rev-vdW-DF2 gives the reaction Ru(cymene)(chd)* → Ru(cyclo[C(CH(CH2)(CH3))CHCHC(CH3)CHCH])(chd)* + H* on Ru(10-15) (chd: 1,3-cyclohexadiene, cymene: p-cymene) a C-H separation at the saddle point for the dissociating bond of 1.56 Å, a magnitude of the TS imaginary frequency with the slab atoms held fixed of 891 cm-1, a q_Bader(ads) at the TS of -0.89 e and a change in forward activation energy on including zero-point energy of -0.15 eV.